Task: estimate the HSE06 result for In incorporated on the Pd sublattice (In_Pd) in MgPt5Pd2 (No. 12) (1/8 substitution).
Answer: D(E) averaged from about 0.4 eV below to about 0.4 eV above EF 0.603 states/eV per atom

Task: estimate the PBEsol result for Zn incorporated on the Al sublattice (Zn_Al) (13-fold site) in Ti6Ir7Al16 (No. 225) (1/16 substitution) (remark: doubtful).
Answer: D(E) averaged from about 0.4 eV below to about 0.4 eV above EF 0.600 states/eV per atom

Task: estimate the AM05 result for the (100) face of Cs2SnBr4I2 (No. 139) (4.0 Å thick layer).
Answer: electron affinity 4.37 eV

Task: estimate the r2SCAN result for Cl incorporated on the S sublattice (Cl_S) (site 1 of 3) in wurtzite-stannite Cu2ZnGeS4 (No. 31) (1/16 substitution).
Answer: length of lattice vector a 7.408 Å, length of lattice vector b 6.570 Å, c lattice constant 6.198 Å, avg. dopant–NN distance (4 neighbors) 2.533 Å and relative change in volume per atom 1.744 %

Task: estimate the HISS+SOC result for the (100) face of ordered PbSe0.75Te0.25 (No. 44) (6.2 Å thick layer).
Answer: ionization energy 4.72 eV

Q: What does r²SCAN+rVV10 give for the (110) surface of CuMoO4 (Cmcm) (9.6 Å film)?
A: The surface energy is 2.37 J m-2.

Q: What does optB88-vdW give for a neutral Mg-on-Rh antisite defect (Mg_Rh) in Mg2RhAu (No. 123) (relative to the pure elements, supercell of 32 atoms) (remark: doubtful: it includes the strain energy of another functional's geometry)?
A: The E_f is 1.33 eV.

Task: estimate the LDA result for a neutral Co-on-Ru antisite defect (Co_Ru) in Ti3MoRuCo (No. 99) (periodic cell with 24 atoms).
Answer: D(E) averaged from about 0.4 eV below to about 0.4 eV above EF 0.851 states/eV per atom

Q: What does r²SCAN+rVV10 give for the (100) surface of FePd6Zn5 (C2/m) (19.6 Å film)?
A: The D(E) averaged from about 0.2 eV below to about 0.2 eV above EF is 0.383 states/eV per atom, the DOS spin polarization near EF is -26.52 % and the maximum local spin moment is 3.384 Bohr magnetons.

Task: estimate the HISS result for the (010) face of Ba2CaTaO6 (No. 12) (8.9 Å thick layer).
Answer: D(E) averaged from about 0.2 eV below to about 0.2 eV above EF 0.439 states/eV per atom

Task: estimate the r2SCAN result for NiPdSi2 (No. 99).
Answer: ρ_calc 7.169 g/cm3, mean nearest-neighbour distance 2.354 Å, mean interatomic distance between nickel and its 10 nearest neighbouring atoms 2.579 Å and mean interatomic distance between palladium and its 10 nearest neighbouring atoms 2.605 Å

Task: estimate the PBEsol result for Ag substituting for In in zinc-blende InAs (F-43m) (1 in 16) (remark: doubtful).
Answer: energy of substitution 1.49 eV

Q: What does HSE06 give for the (010) face of LaPd2Sn2 (No. 12) (10.2 Å thick layer) (remark: doubtful: it includes the strain energy of another functional's geometry)?
A: The surface energy is 1.17 J m-2.

Task: estimate the r2SCAN result for a neutral vacant Se site (Va_Se) (next to 3 Cr and 1 Zn) in Zn2Cr3GaSe8 (No. 166) (periodic cell with 28 atoms) (remark: not the ground state; doubtful: the moment doesn't fit the electron count, so bands are partly filled on this k-mesh).
Answer: net spin magnetization integrated over the cell 19.78 Bohr magnetons and maximum local spin moment 3.394 Bohr magnetons

Q: What does r2SCAN give for Mg2RhIn (Cmcm)?
A: The formation energy per atom is -0.38 eV atom⁻¹.

Q: What does r2SCAN give for Y4AlCl5 (No. 12)?
A: The formation energy per atom is -1.81 eV atom⁻¹.